Simulation summary

At the ωB97M-V//ωB97X-D3(BJ) level, the gas-phase dissociation As(iPr)Cl2⁻ → As(iPr)Cl + Cl⁻ (remark: not checked against measurements) shows a dissociation energy at 0 K of 1.16 eV.
At the ωB97M-V//ωB97X-D3(BJ) level, the gas-phase dissociation Mo(allyl)2⁺ → Mo(allyl)⁺ + allyl (remark: not checked against measurements) shows a dissociation energy at 0 K of 2.92 eV.
According to ωB97M-V//ωB97X-D3(BJ), the gas-phase dissociation 1-C4H8⁺ → C2H5 + C2H3⁺ (parent molecule: 1-butene) (remark: not checked against measurements) has a dissociation energy at 0 K of 3.40 eV.
At the ωB97M-V//ωB97X-D3(BJ) level, the unimolecular decomposition InF2⁻ → F + InF⁻ in vacuum (remark: not checked against measurements) shows a dissociation energy at 0 K of 5.53 eV.
At the ωB97M-V//ωB97X-D3(BJ) level, the ScH2⁻ + OH dissociation channel of gas-phase ScH2(OH)⁻ (remark: not checked against measurements; spin-contaminated) shows a dissociation energy at 0 K of 5.44 eV.
At the ωB97M-V//ωB97X-D3(BJ) level, the gas-phase dissociation SiPhCl2⁻ → SiCl2⁻ + Ph (remark: not checked against measurements) shows a dissociation energy at 0 K of 3.72 eV.
According to ωB97M-V//ωB97X-D3(BJ), the unimolecular dissociation pathway BBr2(SH)⁻ → SH⁻ + BBr2 in vacuum (remark: not checked against measurements) has a dissociation energy at 0 K of 2.70 eV.
According to ωB97M-V//ωB97X-D3(BJ), the gas-phase dissociation ZnMe(nPr)⁺ → Zn(nPr) + CH3⁺ (remark: not checked against measurements) has a dissociation energy at 0 K of 4.45 eV.
According to ωB97M-V//ωB97X-D3(BJ), the dissociation of CN⁺ into N and C⁺ in the gas phase (parent molecule: cyano radical) (remark: not checked against measurements) has a dissociation energy at 0 K of 4.93 eV.
At the ωB97M-V//ωB97X-D3(BJ) level, the gas-phase dissociation AlCl2(StBu)⁺ → AlCl(StBu) + Cl⁺ (remark: not checked against measurements) shows a dissociation energy at 0 K of 9.14 eV.
At the ωB97M-V//ωB97X-D3(BJ) level, the gas-phase dissociation Ta(NtBu)Cl3⁻ → Ta(NtBu)Cl2 + Cl⁻ (remark: not checked against measurements) shows a dissociation energy at 0 K of 2.56 eV.
At the ωB97M-V//ωB97X-D3(BJ) level, the reaction MgBr(OH)⁺(g) → Mg(OH)(g) + Br⁺(g) (remark: not checked against measurements) shows a dissociation energy at 0 K of 5.53 eV.